Computed values

Formula	Space group	System	Functional	Result
HfH2SeS	C2/m, #12	-	SevenNet-0+D3(BJ) (machine-learned potential)	enthalpy of formation -0.92 eV per atom
Pb2ZrTiO6	Cm	-3% biaxial strain in the (010) plane	PBEsol	mean atomic volume 13.1 Å³ per atom